Simulation summary

BiSb3Te6 [Cm, no. 8], under biaxial strain of -1.2% in the (100) plane by PBE+D3(BJ) -> distance from Bi to its farthest first-shell neighbor 3.195 Å, ε_⊥ (normal to the (100) plane) 1.343 %
ordered In0.75Ga0.25Bi [Pmm2, no. 25] by PBEsol -> distance from Bi to its farthest first-shell neighbor 3.850 Å